{"formula": "As1 B2 P1", "sg": "Cmmm", "xc": "r²SCAN+rVV10", "calculated band gap [eV]": 0.61}
{"formula": "Nb2S", "sg": "Fmm2", "xc": "r²SCAN+D4", "calculated band gap [eV]": 0.00}
{"formula": "PrScO3", "sg": "Pnma", "expt.": "band gap = 4.74 eV", "xc": "DD-r²SCANH", "remark": "4f levels left out", "calculated band gap [eV]": 6.94}
{"formula": "Al2 O6 U1", "sg": "P-31m", "xc": "r²SCANh", "calculated band gap [eV]": 2.64}
{"formula": "B4 F1 N3 O1", "sg": "Pnma", "xc": "DD-r²SCANH", "calculated band gap [eV]": 7.82}
{"formula": "As3 B1 O6", "sg": "P2_1", "xc": "HSE06 hybrid DFT", "calculated band gap [eV]": 5.44}
{"formula": "lead(II) oxide", "sg": "Pnma", "expt.": "PbO (α-PbO litharge, tetragonal, P4/nmm): band gap = 1.92 eV", "xc": "DD-r²SCANH with spin-orbit coupling", "calculated band gap [eV]": 3.06}
{"formula": "Li2 O8 Pt1 Ti2 Zn1", "sg": "P2_12_12_1", "xc": "HSE06 hybrid DFT", "calculated band gap [eV]": 4.01}